Calculated properties

At the LAK level, Sn substituting for Si (10-fold site) in CoNiSi4 (R-3m) (1 in 16) shows a density of electronic states g(E) within roughly 0.4 eV on either side of the Fermi level of 0.168 states/eV per atom.

At the SevenNet-0 (machine-learned potential) level, Si2N2O(010) surface (Cmc21) (5.5 Å thick) shows a surface energy σ of 2.14 J/m2.

At the LDA level, a neutral Bi-on-Fe antisite in BiFeO2S (P4mm) (30-atom cell) shows a calculated energy of the lowest unoccupied state relative to the highest occupied state of 0.000 eV.

According to revPBE, the (010) surface of MnP-type PtGe (Pnma) (9.2 Å film) (remark: doubtful: it includes the strain energy of another functional's geometry) has a surface energy σ of 1.08 J/m2.

At the PBE level, GaAlIn3P5 (Cm) shows a mean bond length at the Al site for 4-fold coordination of 2.409 Å and a mean bond length at the Ga site for 4-fold coordination of 2.419 Å.

According to WC, NiCoSrBaO5 (Pmmm) (remark: doubtful: the cell and its end members may not have kept one structure) has a Sr2CoNiO5–Ba2CoNiO5 mixing energy (P4/mmm endmembers as reference) of 6.063 meV per atom.

According to LDA, AlSc2N3 (C2/m) has a lattice parameter a of 10.12 Å, a b of 3.055 Å and a lattice parameter c of 8.612 Å.

Experimentally, NbNaO3 (Pbcm) has a band gap of 3.48 eV. According to HSE06@PBE, N-phase NbNaO3 has a calculated electronic band gap of 4.57 eV.

According to PBEsol, a neutral Ag interstitial (Ag_i) in Ag3Li3Cl5Br (P3m1) (calculated in a cell of 36 atoms) has a largest atomic shift in the host crystal of 0.660 Å.

At the PBEsol level, a sheet of SnBiSbS4 (remark: doubtful) shows a conduction band minimum below the vacuum level of 5.20 eV.

According to LDA, a two-dimensional (2D) nanosheet of ScGe2SbS5 (P3m1) (2 layers thick) (remark: doubtful) has a workfunction of 4.35 eV.

At the PBE level, a Fe dopant on an Al site (FeAl) in Ga3AlP4 (P-43m) (substituted fraction x = 1/4) (remark: doubtful: the moment doesn't fit the electron count, so bands are partly filled on this k-mesh) shows a total spin magnetic moment of the cell of 3.889 μ_B and a highest spin magnetic moment among all atomic sites of 2.936 μ_B.

According to PBEsol, HfSnO4 (I41/a) (remark: doubtful: it includes the strain energy of another functional's geometry) has a formation energy per atom of -2.58 eV/atom.

At the PET-MAD-S 1.6 (machine-learned potential) level, VWN2(10-10) surface (P-3m1) (4.9 Å thick) shows a surface energy σ of 2.19 J/m2.

At the PBE level, SiAsPO7 (P21) (remark: doubtful: it includes the strain energy of another functional's geometry) shows a SiP2O7–SiAs2O7 mixing energy (P21/c endmembers as reference) of 5.836 meV per atom.

At the PBE level, ZrHfCN (P3m1) shows a mean atomic volume of 12.4 A^3/atom.

According to PBE+D3(BJ), a neutral S vacancy (VS) (site 5 of 7) in NbTa3S7Se (P3m1) (calculated in a cell of 36 atoms) has a density of electronic states g(E) within roughly 0.4 eV on either side of the Fermi level of 0.591 states/eV per atom.

In the lab, bulk CdS (phase not stated) shows a band gap of 2.4 eV (direct, bulk). According to r2SCAN+D3(BJ), the (11-20) surface of CdS (P63/mmc) (11.5 Å film) has a calculated electronic band gap of 1.83 eV.

At the LDA level, a two-dimensional (2D) nanosheet of Hf2N2ClBr (R3m) (3 layers thick) shows a calculated minimum direct band gap of 1.808 eV.

According to rigid-ion Morse (force field), Ge2SnSiO8 (Pmmm) has a modulus of rigidity (Hill average) of 141.8 GPa, a Hill-averaged Young's modulus of 362.5 GPa, a max. Γ phonon freq. (computed cell) of 972.4 1/cm and a GeSiO4–GeSnO4 mixing energy (Pmmm endmembers as reference) of 12.89 meV per atom.

At the r2SCAN level, a neutral O vacancy (VO) in LuRbO2 (R-3m) (calculated in a cell of 28 atoms) shows a mean outward relaxation of the nearest neighbours around the defect of 0.051 Å and a largest atomic shift in the host crystal of 0.065 Å.

According to PBE+D3, a sheet of BiSbSeTe2 (P21/m) (1 layer) has a conduction band minimum below the vacuum level of 4.41 eV.

According to PBEsol, a Pd dopant on a Co site (PdCo) in Co4ZrSc (F-43m) (substituted fraction x = 1/16) has a density of electronic states g(E) within roughly 0.4 eV on either side of the Fermi level of 1.175 states/eV per atom and an electron spin polarization in an energy window around EF of -34.14 %.

At the PBEsol level, the (110) surface of rock-salt ZnO (Fm-3m) (4.5 Å film) shows a surface energy σ of 1.79 J/m2.